the reaction BH3* → BH2* + H* on Mo(110) precovered with 7.1 F per nm², 1.12 nm² cell | rev-vdW-DF2 (remark: the layer rearranges into a higher form than its reference, and a lower one may exist) | length of the breaking B-H bond in the transition state: 1.78 Å | imaginary frequency of the transition state (magnitude, rigid slab): 632 1/cm | total net Bader charge of the adsorbed species in the TS geometry: -0.83 e | ZPE difference between transition state and initial state: -0.09 eV